Calculated properties

compound & space group & system & functional & mean distance to the nearest neighbour [Å] & distance between the film's outermost nuclei [Å] & shortest distance between two atoms [Å] \\
\hline
Co2AgCu & I4/mmm & (100) surface, 7.1 Å film & r2SCAN & 2.495 & 5.835 & 2.425 \\